First-principles data

[PBEsol] CaS3 (calcium trisulfide) (Aea2): mean electron mass = 0.62 m_e
[r²SCAN+D3(BJ)-ATM] MgBe2ZnS4 (P-42m): mean electron mass = 0.50 m_e
[PBEsol] Cs3CuF6 (P-1) (remark: doubtful): mean electron mass = 1.92 m_e
[PBEsol] Ca2SiGeO6 (Pmc21): mean electron mass = 0.45 m_e
[PBEsol] Ti4Ni3PtGe4 (P-43m): mean electron mass = 0.77 m_e
[AM05] YScGa2N4 (P4mm) (remark: doubtful): mean electron mass = 0.26 m_e
[MS0] MgBeZn4S6 (P3m1): mean electron mass = 0.24 m_e
[r²SCAN] AgIn3P2Te2 (P-4m2): mean electron mass = 0.05 m_e
[r²SCAN] Cu2InAlTe4 (I-42m) (remark: doubtful): mean electron mass = 0.10 m_e
[PBEsol] Cs3RbAu2AsP (Pm): mean electron mass = 0.38 m_e
[MS1] CsRbO (F-43m): mean electron mass = 0.37 m_e
[r²SCAN] ScAgCr2O8 (I-4m2): mean electron mass = 1.37 m_e